First-principles data

r²SCAN gives substitutional C_O in the a-HfO2-based stack between TiN(001) electrodes, O excess 5.2 nm⁻² (electrode surface layer at interface 1, local coordination 1×Hf + 1×Ti, areal concentration 8.6×10¹³ cm⁻²) (remark: one site in one model; the defect moves or rebonds away from this site; includes a wider rearrangement of the stack; only its sign was checked against measurements) a Δφ_bn (positive if EWF rises) of -0.13 eV.